Computed values

Compound; Symmetry; Case; Theory; Remark; Highest-frequency Γ mode without LO–TO splitting [cm-1]
Y-Zn-Cd-In compound Y3Zn2CdIn6; C2/m; uniaxial strain ε = -1% along [010]; r²SCAN; without LO-TO splitting; 190
W-Ru-Ir-Cu compound WRuIrCu; Pmmm; -; SevenNet-0 (machine-learned potential); without LO-TO splitting; 186
ruthenium copper nickel phosphide (Ru4Cu3NiP4); P-43m; -; r²SCAN; without LO-TO splitting; 422
Nb-Cu-Au-Zn compound Nb3CuAu2Zn6; Cmmm; -; CHGNet 0.3.0 (machine-learned potential); without LO-TO splitting; 184
ordered Ga0.875Al0.125S; P3m1; uniaxial strain ε = +0.5% along [11-20]; rVV10; without LO-TO splitting; 434
ordered Ga0.25Al0.75As0.75Sb0.25; P3m1; +2.4% biaxial (0001) strain at constant perpendicular cell length; PET-MAD-S 1.6 (machine-learned potential); without LO-TO splitting; 362
Ni-Cu-In compound NiCu2In4; R-3m; (0001) in-plane biaxial strain of +2%; PET-MAD-S 1.6 (machine-learned potential); without LO-TO splitting; 239
titanium aluminum nitride (Ti2AlN); P6_3/mmc; -; GGA-PBEsol; without LO-TO splitting; 617
ZrHf2SSe5; P3m1; at 1.5 GPa; r2SCAN+rVV10; without LO-TO splitting; 326
SnSi6C; Pm; -; GFN1-xTB (tight binding); without LO-TO splitting; 605
manganese zinc carbide (Mn3ZnC); Pm-3m; (110) in-plane biaxial strain of +1.2%; GGA-PBEsol; without LO-TO splitting; 753
Au4Si; I-42m; -4.5% uniaxial strain along [110]; HSE; without LO-TO splitting; 324
spinel MgV2O4; -; (001) in-plane biaxial strain of +2%; GGA-PBEsol; "not the ground state; without LO-TO splitting"; 663
platinum nickel germanide (PtNi2Ge3); P4/mmm; -; GGA-PBEsol; without LO-TO splitting; 197
zincblende MgSe; F-43m; -; r²SCAN; without LO-TO splitting; 274
Ba-Mg-Al compound BaMgAl3; I-4m2; -; HSE; without LO-TO splitting; 316